Calculated properties

Task: estimate the PBEsol result for a slab cut parallel to the (100) plane of Sc₃In₂N₅ (about 9 Å thick ({211} on the underlying cubic axes)).
Answer: valence band maximum below the vacuum level 3.71 eV

Task: estimate the MACE-MPA-0 (machine-learned potential) result for a freestanding sheet of WTiTe₂Se₂.
Answer: mixing energy relative to isostructural WTiTe₄ and WTiSe₄ sheets -4.916 meV/atom

Q: What does LDA give for monoclinic TiGe₂O₆ (001) [C2, #5] (11.6 Å film) (remark: doubtful: it includes the strain energy of another functional's geometry)?
A: The surface formation energy is 0.75 J/m².

Q: What does PBEsol give for trigonal Nb₂CN (112̄0) [P3m1, #156] (6.5 Å film)?
A: The nearest-neighbor distance averaged over all atoms is 1.975 angstrom, the distance between the top and bottom atomic planes of the slab is 4.941 angstrom and the shortest interatomic distance d_min is 1.932 angstrom.

Task: estimate the PBE result for antimony substituting for germanium in tetragonal CeCu₂Ge₂ [I4/mmm, #139] (1 in 10).
Answer: largest on-site spin moment 0.717 μ_B

Q: What does PBEsol give for MgCdZn2S4 [Cm]?
A: The formation energy from the elements is -0.90 eV per atom.

Task: estimate the PBE result for B20 RhSn (001) (7.7 Å film).
Answer: electron work function 4.52 eV

Q: What does SevenNet-0 (machine-learned potential) give for selenium substituting for carbon in rhombohedral TiTaCN [R3m, #160] (1 in 7)?
A: The ΔE_sub is 2.02 eV.

Q: What does PBE+D3(BJ)+SOC give for cubic cadmium (Cd) [Fm3̄m, #225]?
A: The DOS within ~0.2 eV of E_F is 0.395 states/eV per atom.

Q: What does PBEsol give for a slab cut parallel to the (100) plane of Au₅Ag (about 14 Å thick ({111} on the underlying cubic axes))?
A: The DOS within ~0.2 eV of E_F is 0.280 states/eV per atom.

Q: What does r2SCAN+rVV10 give for a freestanding sheet of monoclinic HfZrSe₄ [C2/m, #12] (1 layer)?
A: The electron affinity (EA) is 5.10 eV.

Task: estimate the rev-vdW-DF2 result for chromium substituting for tin in trigonal SnPtSe₄ [P3̄m1, #164] (1 in 4).
Answer: DOS within ~0.4 eV of E_F 0.238 states/eV per atom, spin polarisation in the vicinity of the Fermi level -9.03 %, total spin magnetic moment of the cell 2.785 μ_B and largest on-site spin moment 2.693 μ_B

Task: estimate the GFN1-xTB (tight binding) result for monoclinic GeSi₂N₄ [Pm, #6].
Answer: cell volume per atom 11.8 A^3/atom

Task: estimate the PBE result for tellurium substituting for arsenic in monoclinic Al₃N₂As [Cm, #8] (1 in 5).
Answer: ΔE_sub 1.14 eV

Task: estimate the MACE-MPA-0+D3(BJ) (machine-learned potential) result for a neutral oxygen vacancy defect (site 2 of 2) in rhombohedral yttrium indium oxide (YInO₃) [R32, #155] (30-atom cell, from the pure elements).
Answer: defect formation energy 4.61 eV

Q: What does PBE give for monoclinic AgAlSeTe (010) [Cc, #9] (4.4 Å film)?
A: The surface formation energy is 0.20 J/m².